Simulation summary

tetragonal intermetallic LaPdAgGa2 [I-4m2, tetragonal] by r2SCAN (remark: without LO-TO splitting) => highest zone-center phonon 200 cm⁻¹
monoclinic intermetallic MnVFe10 [C2/m, monoclinic] by MS-PBEl (remark: doubtful) => density of states within about 0.4 eV of the Fermi level 0.740 states/eV per atom, spin polarisation near the Fermi level 29.75 %, largest spin moment on one atom 2.275 μB
orthorhombic intermetallic Ta2Mo3 [Fmmm, orthorhombic] by HSE06 => computed band gap 0.0 eV
triclinic BaB2SiS6 [P1, triclinic] by PBEsol (remark: doubtful) => hole mass (harmonic mean over directions) 1.784 m_e
tetragonal LiZn2GaSe4 (lithium zinc gallium selenide) [I-42m, tetragonal] by r2SCAN => volume 23 Å³ per atom
triclinic ordered Mg0.25Zn0.75GeAs2 [P1, triclinic] by PBEsol => bulk modulus 65 GPa
SnZrSiGeO7 [P1] by optB88-vdW (remark: doubtful) => electron effective mass 1.69 electron masses
orthorhombic ordered Cs0.25Rb0.25Li0.5I [Imm2, orthorhombic], +2% (100) biaxial strain by PBEsol (remark: without LO-TO splitting) => highest zone-center phonon 322 cm⁻¹
LuAl2Si2 [P-3m1], +0.8% biaxial strain in the (0001) plane by PET-OMat-S (machine-learned potential) => energy relative to the unstrained cell 1.155 meV/atom, mean in-plane stress, positive in tension 1.198 GPa
hexagonal ordered LiAgSe0.5Te0.5 [P-6m2, hexagonal] by PBEsol (remark: doubtful: the cell is unstable against strain in DFT) => elastic constant C11 66.97 GPa, elastic constant C12 104.5 GPa, elastic constant C13 28.91 GPa, elastic constant C33 36.78 GPa, elastic constant C44 4.75 GPa
YNi4Sn [Cmmm] by HISS => density of states within about 0.2 eV of the Fermi level 0.460 states/eV per atom
rhombohedral In2Al5As7 (indium aluminum arsenide) [R3m, rhombohedral] by PBEsol => formation energy -0.3 eV per atom
monoclinic ordered InP0.625Sb0.375 [Pm, monoclinic] by PET-OMAD-S (machine-learned potential) => shear modulus (Hill average) 22.94 GPa, Young's modulus (Hill average) 60.17 GPa, Poisson's ratio (Hill average) 0.312, Vickers hardness (empirical estimate) 3.463 GPa, longitudinal speed of sound in a polycrystal 3.999 km/s, transverse speed of sound in a polycrystal 2.092 km/s
rhombohedral SrPdF6 (strontium palladium fluoride) [R-3, rhombohedral] by PBEsol (remark: without LO-TO splitting) => highest zone-center phonon 582 cm⁻¹
orthorhombic ordered AlP0.2As0.2Sb0.6 [Imm2, orthorhombic], 3 GPa by r²SCAN+D3(BJ) => volume 25 Å³ per atom
orthorhombic intermetallic Mo4Pt3Ag [Cmm2, orthorhombic] by OFR2 (remark: doubtful: it includes the strain energy of another functional's geometry) => formation energy -0.1 eV per atom